| Compound | Case | Method | Remark | Segregation energy at the most favourable site relative to the corresponding bulk Al₃Sc site, negative if bound [eV] |
|---|---|---|---|---|
| Al substituting for Sc at the Σ3 (112)[1-10] symmetric tilt grain boundary in L12 Al3Sc | 0.61 solute atoms per nm² | RPBE | not checked against measurements | -1.47 |